DFT results

Task: estimate the RS-DDH result for Y3Sc2InN6 [P4mm, no. 99].
Answer: computed maximum bandgap in the neighbourhood of the Fermi energy 1.074 eV and computed HOMO-LUMO gap 1.074 eV

In experiments on PtS2 (P-3m1), the band gap is 0.95 eV.
Task: estimate the sX-LDA result for 1T-PtS2.
Answer: computed maximum bandgap in the neighbourhood of the Fermi energy 0.700 eV and computed HOMO-LUMO gap 0.700 eV